First-principles data

wurtzite gallium nitride [P6₃mc], (B_Ga–Mg_Ga) defect complex, charge 0, spin 1/2, about C1 symmetry, nucleus: Ga with 4 N at 1.92 to 1.94 Å, 1.94 Å from the atom with the most spin by HSE (remark: the isotropic part lacks core polarization) => Fermi contact term for ⁶⁹Ga -95.3 MHz, Ga-69 dipolar hyperfine constant A_dip (A∥ = A_iso + 2A_dip) 3.24 MHz